Task: estimate the DD-PBE0 on HSE06 geometries result for a Si substitutional on Al paired with a C substitutional on N (SiAl–CN) in wurtzite aluminium nitride (P63mc) (charge +1, spin 1/2, about Cs symmetry, nucleus: Al with 4 N at 1.88 to 1.94 Å, 2.95 Å from the atom with the most spin) (remark: the isotropic part lacks core polarization).
Answer: isotropic ²⁷Al hyperfine coupling a 7.17 MHz and axial ²⁷Al hyperfine coupling b (A∥ = a + 2b) 0.36 MHz

Task: estimate the PBEsol on HSE06 geometries result for the Al vacancy paired with a Hf substitutional on Al (VAl–HfAl) in theta-aluminum(III) oxide (charge -1, spin 1/2, on the Al site with 4 O at a mean 1.77 Å and the Al site with 6 O at a mean 1.93 Å, about Cs symmetry, nucleus: Al with 4 O at 1.75 to 1.80 Å, 3.13 Å from the atom with the most spin, mean of 2 alike) (remark: the isotropic part lacks core polarization).
Answer: isotropic ²⁷Al hyperfine coupling a -1.49 MHz and axial ²⁷Al hyperfine coupling b (A∥ = a + 2b) 0.50 MHz